Crystal, Symmetry, System, Theory, Remark, Result
V_O near the a-HfO2/a-In3GaZn2O8 interface, -, "site with 2 Hf and 1 Zn neighbors in amorphous HfO2, 2.0 Å away from interface 1", HSE, one site in one model, "net spin magnetic moment in charge state 0 0.00 Bohr magnetons; shortest Zn–Hf separation across the vacancy, charge state 0 3.68 Å"
gas-phase dissociative electron attachment e⁻ + Mo(EtCp)(CO)2(NO) → Mo(EtCp)(CO)(NO)⁻ + CO, -, -, B2GP-PLYP-D3(BJ)//ωB97X-D3(BJ), not checked against measurements; spin-contaminated, thermochemical reaction threshold ΔE(0 K) 1.33 eV
2×1 Si(001) surface (clean except at the reaction site), -, "band of the bend of SnH bonded to three Si (2 modes per cell) at the reacting site before the step Cl* + H* → HCl(g) (at neighbouring atoms of two dimers in one row (Si-Cl and Sn-H)), simulation cell of 2.4 nm²", r2SCAN+rVV10, -, intensity-weighted harmonic frequency ΣI_iω_i/ΣI_i 461 1/cm; ω_harm (D in place of H) 326 1/cm
a-SiO2 with 4.1 OH/nm², -, "reaction O-Si(OEt)3* + H2O → O-Si(OH)(OEt)2* + EtOH (co-reactant's ligand exchange; following O-H* + Si(OEt)4 → O-Si(OEt)3* + EtOH; the grafted Si is bonded to one O of the surface), surface supercell of 1.45 nm²", transition-state theory on HSE06-D3(BJ)//r2SCAN+rVV10, r2SCAN+rVV10 missed its lab check on barriers; a higher saddle may lie on the way; a lower path may exist; one patch of a glass that a learned potential made, "log₁₀ of the rate of crossing the barrier from the gas, per free site, in s⁻¹, at p = 1 Torr and T = 100 °C -7.8; log₁₀ of the rate of crossing the barrier from the gas, per free site, in s⁻¹, at p = 1 Torr and T = 200 °C -5.9; log₁₀ of the rate of crossing the barrier from the gas, per free site, in s⁻¹, at p = 1 Torr and T = 300 °C -4.7; log₁₀ of the rate of crossing the barrier from the gas, per free site, in s⁻¹, at p = 1 Torr and T = 400 °C -3.8; log10 of the surface reaction rate constant in s⁻¹, starting from the adsorbed state, at 100 °C -3.1; log10 of the surface reaction rate constant in s⁻¹, starting from the adsorbed state, at 200 °C -0.1"
the gas-phase reaction Ru(C2H5)Cp(CO)2 + B(OH)(OSiH3)2 → Ru(OB(OSiH3)2)Cp(CO)2 + C2H6, -, second reactant: a molecular model of boron's hydroxyl; surface modeled: silica, ωB97M-V//ωB97X-D3(BJ), -, quantum tunnelling correction factor at 100 °C from the Eckart model for the highest transition state 1.2; quantum tunnelling correction factor at 200 °C from the Eckart model for the highest transition state 1.1; quantum tunnelling correction factor at 300 °C from the Eckart model for the highest transition state 1.1; quantum tunnelling correction factor at 400 °C from the Eckart model for the highest transition state 1.1
"C2H2 adsorbed on a bare NiSi(010) slab, Pnma convention with the shortest lattice constant along b", -, "molecular adsorption, coverage 0.89 nm⁻²", rev-vdW-DF2, "not checked against measurements; the thin slab distorts; the surface is metastable, as it has a lower form", adsorption energy E_ads (negative = exothermic) -2.77 eV
polar orthorhombic (Pca21) ZrO2 with Tm on 18.8% of the cation sites and compensating vacancies on 4.69% of the O sites, -, "stress-free, one quasi-random Zr26Tm6O61 cell", r²SCAN, not checked against measurements; the polar phase is strongly distorted, "Hill bulk modulus, B_H 188 GPa; Hill shear modulus, G_H 81 GPa"
"aluminum-doped monoclinic ZrO2, S.G. P21/c, 6.25% cation-site doping, O-site vacancies 1.56% compensating and 1.56% uncompensated", -, "unstressed, disorder represented by a single Zr30Al2O62 quasirandom cell", DFT-LDA, not checked against measurements, "direction-averaged clamped-strain static permittivity 19.0; mean optical dielectric constant 5.50; smallest principal static relative permittivity, strain-clamped 15.7; intermediate principal low-frequency dielectric constant at constant strain, ionic plus electronic 19.6; maximum principal static dielectric constant, strain-clamped 21.7"
Si + Nb system (two neutral atoms in free space), -, "lowest state identified, atoms colliding head-on, vs. initial relative kinetic energy", scalar-relativistic Hartree-Fock, not checked against measurements, closest-approach distance at 1 eV 1.953 Å; closest-approach distance at 3 eV 1.805 Å; closest-approach distance at 10 eV 1.563 Å; closest-approach distance at 30 eV 1.308 Å; closest-approach distance at 100 eV 1.027 Å; closest-approach distance at 300 eV 0.762 Å
gaseous SiPhF2, -, name: difluoro(phenyl)silicon, ωB97M-V without VV10//ωB97X-D3(BJ), not checked against measurements, rotationally averaged electronic polarisability in the static limit 14.6 Å3
titanium silicide TiSi2, "Cmcm, No. 63", interstitial H atom (H(i)), PBEsol + defect scattering theory, not checked against measurements, direction-averaged residual resistivity per atomic percent in the dilute limit 3.30 μΩ cm per at.%
the gas-phase dissociative electron attachment e⁻ + Co(CO)(NO) → Co(NO)⁻ + CO, -, -, B2GP-PLYP-D3(BJ)//ωB97X-D3(BJ), not checked against measurements, thermochemical reaction threshold ΔE(0 K) 0.94 eV